First-principles data

* α-quartz SiO2(0001) with 9.7 F per nm², after replacing 2.1 O per nm² by 2 F each, reaction O(surface) + 2 HF(g) → 2 F(surface) + H2O(g), 1.44 nm² cell: rev-vdW-DF2//r2SCAN+rVV10 (remark: not checked against measurements) mean reaction energy between zero coverage and this coverage -0.69 eV, mean energy of reaction for raising the coverage from 1.4 per nm² to this value -0.73 eV
* Ge dangling bond (backed by two Ge and one Si) with added OH near the interface of SiO2 on relaxed Si0.25Ge0.75(001), z = 0.5 Å into Si0.25Ge0.75, with z = 0 at interface 2: HISS (remark: one site in one model; the site was built around H, so may be tight; a lower structure may be missing; not checked against measurements) ΔE of passivation with O2 and H2 molecular references at EF = E_midgap(Si0.25Ge0.75), negative = exothermic -3.32 eV, passivation ΔE (exothermic negative) for reaction with H2O giving off 1/2 H2, Fermi level at gap center of Si0.25Ge0.75 -0.56 eV
* amorphous phase of In-Ga-Zn-O with 1:2:1 cation stoichiometry, O atom (bonded to 2 Ga and 1 Zn; 3.03 Å from the defect) at an O vacancy holding one H (charge +1; as H on metal; the missing O was bonded to 1 In, 1 Ga and 1 Zn; nearest metals Zn at 2.0 Å, Ga at 2.0 Å, In at 2.9 Å, Ga at 3.1 Å and Ga at 3.2 Å): LAK on r2SCAN geometries (remark: such values missed their lab check; a learned potential made the glass) oxygen-17 quadrupolar coupling C_Q 4.52 MHz
* interstitial Cl in amorphous In-Ga-Zn oxide (In:Ga:Zn = 5:1:3), at a site where it rests at charge -1 as a chloride ion, with Cl bonded to Zn at 2.32 Å, In at 2.64 Å, Zn at 2.69 Å, Zn at 2.76 Å, Fermi level at the conduction band minimum, against ½Cl2: r2SCAN meta-GGA (remark: a learned potential made the glass; not checked against measurements; one site in one model; includes a lasting rearrangement of the glass) E^f (q = -1) -1.19 eV
* an As vacancy near the interface of pseudomorphic Al0.25Ga0.75As on GaAs(001), 0.7 Å into the GaAs from interface 1, at a site bonded to 4 Ga: HSE06 hybrid DFT (remark: one site in one model; a metastable level; this method missed its lab check) position of the vertical +1 → 0 level above the top of the valence band of GaAs 1.17 eV, energy gained by relaxing the defect in charge state 0 from the geometry of charge state +1 0.43 eV, position of the vertical 0 → +1 level above the top of the valence band of GaAs 0.36 eV, energy gained by relaxing the defect in charge state +1 from the geometry of charge state 0 0.38 eV, ΔQ = (Σ mi ΔR_i²)^½ between charge states +1 and 0 6.3 amu^½ Å
* amorphous phase of In-Ga-Zn-O with 4:1:1 cation stoichiometry, O atom (bonded to 3 In at 2.07 to 2.13 Å), defect-free, melt-quenched sample 6: r2SCAN meta-GGA (remark: such values missed their lab check; a learned potential made the glass) oxygen-17 quadrupolar coupling C_Q 4.94 MHz, EFG asymmetry parameter η 0.43
* MgO, mercury substitutional on magnesium, charge -1, spin 1/2, about Oh symmetry, nucleus: O with 6 Mg at 2.08 to 2.13 Å, 4.74 Å from the atom with the most spin, mean of 24 alike: HSE06 hybrid DFT oxygen-17 hyperfine interaction tensor eigenvalue closest to zero -4.17 MHz, intermediate-magnitude principal value of the ¹⁷O hyperfine tensor -4.20 MHz, ¹⁷O principal hyperfine coupling constant (largest in magnitude) -4.79 MHz, core-polarization contribution to the ¹⁷O isotropic hyperfine coupling constant 0.00 MHz
* SiH2I2 on the Si-terminated TiSi2(111) slab (Strukturbericht C54, initial F adatom density 15.4 per nm²), slab area 1.36 × 10⁻¹⁴ cm² per cell: r2SCAN+rVV10//rev-vdW-DF2 (remark: the same calculation in rev-vdW-DF2 missed its lab check on clean surfaces; the surface itself rearranges; the layer rearranges into a lower form than its reference; the layer has a lower arrangement that the search missed; may include a further rebuilding of the surface) surface binding energy of the adsorbate, Eb (negative if bound) -0.46 eV
* 4H-SiC (P63mc), B on Si's site next to interstitial O, 4H polytype, charge -1, Cs symmetry, atom: the defect's B, with 1 O and 3 C as neighbours: r2SCAN meta-GGA on-site IFC along the stiffest principal axis (rest of the lattice fixed) 32.6 eV/Å², on-site force constant along the intermediate principal axis (all other atoms fixed) 16.4 eV/Å², on-site force constant along the softest direction (all other atoms fixed) 16.2 eV/Å²
* Nb2N (P-31m), C trapped at a vacancy of N, the lowest of the inequivalent N sites, C next to 6 Nb, including the vacancy's formation, C taken from diamond, removed N referred to the pure element: RPBE on rescaled r2SCAN geometries (remark: not checked against measurements) heat of solution without zero-point correction 0.57 eV
* clean Ge(100)-p(2×2) with buckled dimers, F atom (bonded to C; one of 3 alike) of intact adsorbed CF3COOH, coverage = 0.78/nm2: r2SCAN ΔSCF on r2SCAN+rVV10 geometries (remark: not checked against measurements) F 1s BE shift (reference: F attached to C in CF3COOH vapor) -2.21 eV, F 1s CLS in the initial-state approximation, relative to F bonded to C in isolated CF3COOH molecules -0.64 eV, F 1s core-level shift minus its initial-state part, relative to F bonded to C in gas-phase CF3COOH -1.57 eV
* sixth transition state in the aqueous cleavage of the Si-N bond of Si(NH2)2F-N(SiH3)2 (a cluster model of silicon nitride) by H3PO4 with H3O⁺, 3 further explicit waters, etchant at 1 mol/L, its parts already together, associative path; at this point: Si-N breaks: ωB97M-V/SMD//B3LYP-D4 WBI of the Si–N bond to the leaving group 0.12, IAO charge on the central Si atom 1.88 e, intrinsic atomic orbital (IAO) charge of the departing nitrogen -1.16 e
* the reaction 9 Cu(P(CH3)3)(acac)(g) + 13 Al(CH3)3(g) → Cu9Al4(s) + 9 Al(acac)(CH3)2(g) + 9 P(CH3)3(g) + 21 CH3(g), acac: acetylacetonate: optB88-vdW//rev-vdW-DF2 (remark: this method missed its lab check, putting depositions too far uphill) ΔEel for the reaction 13.70 eV, reaction free energy at 200 °C with each gas at 1 bar 2.33 eV, reaction free energy at 300 °C with each gas at 1 bar 0.37 eV, reaction free energy at 400 °C with each gas at 1 bar -1.56 eV
* ZnO, molybdenum substitutional on zinc, total spin moment of 0 μB in the +4 charge state and 1 μB in the +3 charge state: DD-r2SCAN (remark: an unsure charge correction; from an extrapolated curve; such barriers missed their lab check, and real ones can be far lower) classical activation energy for electron capture at charge +4, from the CC diagram 0.45 eV
* GaAs, complex formed by the lithium interstitial and a magnesium substitutional on gallium, charge 0, C2v symmetry, local vibrational mode: the 4th highest of 6: r2SCAN meta-GGA fraction of the mode's kinetic energy localized on the defect's Mg atom 0.73, fraction of the mode's kinetic energy on an As atom 2.51 Å from the defect's Mg (larger fraction of 2 such atoms) 0.11, mode kinetic energy fraction on As at 2.51 Å from the defect Mg atom (lower value of 2 such neighbors) 0.10, fraction of the mode's kinetic energy localized on the defect's Li atom 0.04, angle between ⟨110⟩ and the displacement of the defect Mg atom 1 deg
* NH3-mediated Si–N bond cleavage in the Si(NHSiH3)3-NH2 cluster model of SiN_x in water, 3 added explicit waters, c(etchant) = 1 mol/L, along the associative path: LC-ωPBE-D3(BJ)/SMD//B3LYP-D4 (remark: this method missed its lab check; ωB97M-V's Si-N barriers are far below those from measured etch rates) overall free-energy barrier ΔG‡ (25 °C, largest climb from the reactants or any earlier minimum) 68.4 kJ mol⁻¹, log10(k_Eyring/s⁻¹) per bond at 25 °C with 1 mol/L etchant 0.8
* AlN (F-43m), tensile loading in the [100] direction, uniaxial stress state: r2SCAN meta-GGA (remark: past the first instability in r2SCAN) volume change at 37.5% tensile strain 26.4 %, volume change at 40% tensile strain 29.2 %, volume change at 42.5% tensile strain 32.0 %, volume change at 45% tensile strain 34.8 %, volume change at 47.5% tensile strain 37.6 %, volume change at 50% tensile strain 40.4 %
* InAlP2 (P-4m2), yttrium substitutional on aluminum, chemical potentials referenced to the elemental phases: HSE06 hybrid DFT (remark: a hybrid suits this metal reservoir poorly; not checked against measurements) formation energy with the Fermi level at midgap -0.50 eV, most stable charge state with the Fermi level at midgap 0.00 e, defect formation energy at the valence band maximum (q = 0) -0.50 eV
* the aqueous cleavage of the Ge-Si bond of GeH2(SiH3)-SiH3 (a cluster model of SiGe) by HF2⁻, 1 further explicit water, etchant at 1 mol/L, direct path with no adduct: LC-ωPBE-D3(BJ)/SMD//B3LYP-D4 (remark: this method missed its lab check; with so few waters the separated reactants lie too high, so the etchant seems too reactive) free energy of the pre-reaction complex with respect to the isolated reactants at 25 °C 34.5 kJ mol⁻¹, Gibbs energy of the transition state relative to the separated reactants (Si-F forms, Ge-F forms, Ge-Si breaks and H transfer, 25 °C) 169.6 kJ/mol, Gibbs energy ΔG of the post-reactive complex relative to the reactants at infinite separation (25 °C) 34.7 kJ mol⁻¹
* amorphous phase of In-Ga-Zn-O with 2:3:1 cation stoichiometry, O atom (bonded to 1 In and 2 Ga; to 2 In and 2 Ga without the defect; 3.39 Å from the defect) at interstitial H (charge +1; as a hydroxyl; nearest metals Ga at 2.3 Å, In at 2.6 Å, In at 2.7 Å, In at 2.9 Å and In at 2.9 Å): HSE06 on r2SCAN geometries (remark: such values missed their lab check; a learned potential made the glass; the sign means little, as η is near 1) oxygen-17 quadrupolar coupling C_Q 4.55 MHz
* a bilayer of α-In2Se3-type Al2Se3 (fourfold side down) on α-In2Se3-type Al2Se3 (fourfold side up) in AcBbA BcCaB stacking, sites lettered from the bottom, anions in capitals: optB86b-vdW (remark: not checked against measurements) electrostatic potential step Δφ across the slab (vacuum above minus below) 4.2 mV, interlayer shear mode (SM) frequency for rigid layers 13.2 1/cm, interlayer breathing mode frequency in the rigid-layer approximation 26.0 1/cm, ΔV (electrostatic potential averaged over atomic sites, top layer − bottom layer) 1.5 mV
* tetragonal SrTiO3, complex formed by the hydrogen interstitial and a sodium substitutional on strontium, charge 0, atom: O with 1 H at 0.97 Å, 2 Ti at 2.11 Å and 3 Sr at 2.75 to 3.08 Å, 1.0 Å from the defect: r2SCAN ΔSCF (remark: such values missed their lab check) O 1s BE shift referenced to the same crystallographic site in the pristine host 2.25 eV, ΔEB(O 1s) relative to the perfect-crystal O site average 2.24 eV, initial-state component of the oxygen 1s XPS chemical shift, referenced to the same crystallographic site in the defect-free host 1.22 eV, final-state contribution to the O 1s core-level shift relative to the same site in the perfect crystal 1.03 eV
* amorphous In-Ga oxide (In:Ga = 1:1), O atom (neighbours Ga at 1.87 Å (which has 5 O), In at 2.09 Å (5 O), In at 2.12 Å (5 O); 2.28 Å from the defect) at an O vacancy (charge +2; the missing O was bonded to 2 In and 2 Ga; nearest metals Ga at 2.0 Å, Ga at 2.1 Å, In at 2.4 Å, In at 2.5 Å and Ga at 3.2 Å), 1 eV broadening, energy scale calibrated to ZnO's measured peak: r2SCAN with a full core hole (remark: not checked against measurements; a learned potential made the glass) maximum cross-section σ_max of the 1st of 2 O K-edge absorption peaks 1.21 Mb, O K-edge XANES peak height (absolute cross section, 2nd of 2 peaks) 0.67 Mb
* step N2O* → NO* + N* on hfac-precovered Ir(111) (1.9 hfac/nm²), 1.61 nm² cell, hfac: hexafluoroacetylacetonate: RPBE//rev-vdW-DF2 (remark: the barrier may be far too high, as the top wasn't joined to the reactant; no saddle, as the path falls straight to the products; the top lies below the separated reactants or products) height of the proposed path's energy maximum above the individually adsorbed products 1.32 eV, maximum energy along the proposed reaction path, relative to the gas-phase reactant 0.77 eV
* single Ru adatom on bare rutile TiO2(110): transition-state theory on rev-vdW-DF2 with r2SCAN+rVV10's prefactor (remark: the same calculation in r2SCAN+rVV10 missed its lab check on barriers; the adatom is metastable, as it's lower once it enters or rearranges the surface; assumes that the spin changes freely along the path; depends on the slab's thickness) rate constant k_hop(25 °C) per path, easiest direction 8.1e+07 s⁻¹, rate constant k_hop(100 °C) per path, easiest direction 7.6e+08 s⁻¹, rate constant k_hop(250 °C) per path, easiest direction 9.7e+09 s⁻¹, rate constant k_hop(400 °C) per path, easiest direction 4e+10 s⁻¹
* ZrO2 + 3.12 at.% Zn (cation basis), orthorhombic Pbca, antipolar, with 1.56% of O sites empty to balance the dopant charge, εxx = εyy = -2% referred to the polar phase's (001) plane, this phase's own lowest-energy orientation, one SQS realization, Zr31ZnO63: GGA-PBEsol (remark: not checked against measurements) energy difference from the polar Pca2_1 film, E − E_film(Pca2_1) -35.3 meV per formula unit
* amorphous phase of In-Ga-Zn-O with 1:3:6 cation stoichiometry, Zn atom (bonded to 4 O; 3.09 Å from the defect) at an O vacancy (charge +2; the missing O was bonded to 4 Zn; nearest metals Zn at 2.4 Å, Zn at 2.8 Å, Zn at 3.0 Å, Zn at 3.1 Å and Ga at 3.6 Å): r2SCAN meta-GGA (remark: such values missed their lab check; a learned potential made the glass; includes a lasting rearrangement of the glass) C_Q(⁶⁷Zn) 25.3 MHz, EFG asymmetry parameter η 0.60
* Ga3AlP4 (P-43m), platinum substitutional on aluminum, alloy with ordered site occupancies: r2SCAN meta-GGA (remark: this charge state isn't settled) platinum Bader net charge at a total defect charge of +1 -0.25 e, platinum Bader net charge at a total defect charge of 0 -0.26 e, platinum Bader net charge at a total defect charge of -1 -0.34 e
* HfZrO4 (Pc), La on Hf's site next to N on O's site, polar orthorhombic phase, Hf and Zr in alternate (001) planes, charge +2, on the O site with 2 Hf at 2.12 to 2.24 Å and 2 Zr at 2.15 to 2.26 Å: r2SCAN meta-GGA (remark: such values missed their lab check) initial-state O 1s core-level binding energy shift relative to the pristine crystal for an atom 4.3 Å from the defect center 0.47 eV, initial-state O 1s core-level binding energy shift relative to the pristine crystal for an atom 4.7 Å from the defect center 0.51 eV, initial-state O 1s core-level binding energy shift relative to the pristine crystal for an atom 5.0 Å from the defect center 0.61 eV, initial-state O 1s core-level binding energy shift relative to the pristine crystal for an atom 5.1 Å from the defect center 0.59 eV
* bare Pt(111), C atom (in CO; bonded to O, and to 3 Pt of the surface) of the adsorbed product of the step W(CO)6 → W(CO)5* + CO*, coverage 0.94 per nm²: r2SCAN+rVV10 (remark: the program warned about the relaxation's electronic state; the product may have lower forms) d(C–O) 1.18 Å, shortest C(adsorbate)–Pt(surface) bond length 2.08 Å, maximum C–Pt bond distance to the substrate 2.10 Å, height relative to the topmost heavy atom of the surface before adsorption 1.4 Å
* V_N–2H complex near the Si2N2O/Si(001) interface, distance from interface 1 into the Si: 0.2 Å: r2SCAN meta-GGA (remark: one site in one model; the defect moves or rebonds away from this site; the passivant doesn't stay bonded at the defect; not checked against measurements) energy released on binding 2 free H atoms at constant charge +1 5.16 eV, binding energy of 2 H atoms with respect to free atoms, positive for bound, Fermi level at the Si valence-band edge 5.16 eV
* wurtzite GaN (P63mc), In on Ga's site next to a vacancy of Ga, net spin 2 μB at charge +1 and 3 μB at charge 0: HISS (remark: the same atoms are lower as another defect; may be a broken-symmetry spin state; the spin is unsure; the carrier's state changes on the way, so the curve is extrapolated; the carrier changes its orbital on the way; such barriers missed their lab check, and real ones can be far lower) non-radiative electron-capture barrier by Marcus theory, starting from charge state +1 1.91 eV